Calculated properties

BEEF-vdW predicts that LiAuBi2Se4 (P2/m) (remark: doubtful: it includes the strain energy of another functional's geometry) has a formation energy of -0.4 eV per atom. DFT-PBEsol gives Ca2Lu2O5 (P4/mmm) a volume of 15 Å³ per atom. rVV10 predicts that SbS (P6_3mc) (remark: doubtful) has a density of states within about 0.2 eV of the Fermi level of 0.766 states/eV per atom and a mean Fermi velocity of 4.666 10⁵ m/s. DFT-r2SCAN predicts that Ru2Al3 (I4/mmm) has a formation energy of -0.8 eV per atom. PET-OMAD-S (machine-learned potential) gives Ga3B3As4Sb2 (P3m1) (remark: without LO-TO splitting) a highest zone-center phonon of 611 cm⁻¹. DFT-PBEsol predicts that Zn3HgS3Se (Amm2) (remark: without LO-TO splitting) has a highest zone-center phonon of 323 cm⁻¹. PET-OMat-S (machine-learned potential) gives Ta3Co5 (Cmmm) (uniaxial [010] strain of -3.6%) a volume of 13 Å³ per atom. OFR2 gives Ta2Os (P-3m1) a density of states within about 0.2 eV of the Fermi level of 0.616 states/eV per atom and a mean Fermi velocity of 5.363 10⁵ m/s. MACE-MPA-0+D3(BJ) (machine-learned potential) predicts that Ca2AuO2Cl (R-3m) (+1% (0001) biaxial strain) has a volume of 19 Å³ per atom. DFT (LDA) predicts that D019 Fe3Ga (P63/mmc) (+2% uniaxial strain along [0001], other dimensions held) has a magnetic moment of 1.5 μB per atom. vdW-DF-C09 gives Ru3Al4 (R-3m) a density of states within about 0.2 eV of the Fermi level of 0.472 states/eV per atom. DFT-HSE06 predicts that Fe3Co6Ni2Pd4 (Cm) (Cm atomic arrangement with 33% mixed pairs) (remark: doubtful: it includes the strain energy of another functional's geometry) has a formation energy of -0.1 eV per atom. SevenNet-l3i5 (machine-learned potential) predicts that SrMgPd4Sn2 (R-3m) has a formation energy of -0.7 eV per atom. DFT-r2SCAN gives BaNiO3 (P6_3mc) (remark: doubtful: it includes the strain energy of another functional's geometry) a formation energy of -1.9 eV per atom. SevenNet-0 (machine-learned potential) gives CdHg3S3Se (R3m) (remark: without LO-TO splitting) a highest zone-center phonon of 232 cm⁻¹. rev-vdW-DF2 gives Ta3Mn8Zn (P3m1) a density of states within about 0.4 eV of the Fermi level of 1.172 states/eV per atom, a spin polarisation near the Fermi level of 0.81 % and a largest spin moment on one atom of 0.378 μB. DFT-r2SCAN gives Bi2O2S (Pnnm) (at a pressure of 3 GPa) (remark: doubtful: the cell's symmetry or starting geometry may have kept it from a lower structure) a calculated band gap of 1.2 eV. DFT-r2SCAN predicts that Cd2HgO3 (Imm2) has a formation energy of -0.9 eV per atom. DFT-r2SCAN gives CaMg5Se6 (C2/m) (-0.8% (100) biaxial strain) a calculated band gap of 2.8 eV. MACE-MPA-0+D3(BJ) (machine-learned potential) predicts that 1T-HfSe2 (P-3m1) (+1.12% shear strain between [11-20] and [1-100]) has an energy relative to the unstrained cell of 0.470 meV/atom and a shear stress of 0.561 GPa. DFT-r2SCAN predicts that RbCdSbCl6 (P312) has a formation energy of -1.4 eV per atom. SevenNet-0 (machine-learned potential) gives Ac2HfN2Se2 (I4/mmm) a shear modulus (Hill average) of 47.60 GPa, a Young's modulus (Hill average) of 123.7 GPa, an elastic constant C11 of 197.0 GPa, an elastic constant C12 of 97.96 GPa, an elastic constant C13 of 49.95 GPa and an elastic constant C33 of 153.1 GPa. vdW-DF2 gives PbSn2S3 (P-3m1) a volume of 29 Å³ per atom. DFT-HSE06 predicts that CoNi2Zn (P4/mmm) has a magnetic moment of 0.7 μB per atom. DFT-r2SCAN predicts that Lu3NiGa2In3 (P-62m) (lattice parameters set to Lu3NiGa2Al3 values) has a mean distance to the nearest neighbour of 2.667 Å and a mean distance from the In site to its 6 nearest neighbours of 2.710 Å. SG4 gives In2Al4P3Sb3 (P3m1) (-2% biaxial strain in the (0001) plane) an energy relative to the unstrained cell of 7.853 meV/atom and a mean in-plane stress, positive in tension of -2.485 GPa. DFT-r2SCAN gives MgBe2Zn2S5 (R3m) (R3m atomic arrangement with 30% mixed pairs) an energy relative to the R3m order with 20% unlike pairs of -1.726 meV/atom. MACE-MPA-0 (machine-learned potential) gives Ti2Co4GaAl (P4/mmm) a bulk modulus of 174 GPa. DFT-PBEsol predicts that TaTiRu2 (Pmma) (+0.5% (010) biaxial strain) has a density of states within about 0.2 eV of the Fermi level of 0.605 states/eV per atom, an energy relative to the unstrained cell of 0.778 meV/atom and a mean in-plane stress, positive in tension of 1.947 GPa. DFT-r2SCAN gives Cd3AsCl3 (Pm) a formation energy of -0.9 eV per atom. DFT (LDA) predicts that ZrCu4Cd (F-43m) has a volume of 14 Å³ per atom. WC gives Sr2AgTl (P2_1/m) (remark: doubtful: it relaxed to a cell whose proportions differ from the given one's by over 8%) a density of states within about 0.2 eV of the Fermi level of 0.878 states/eV per atom.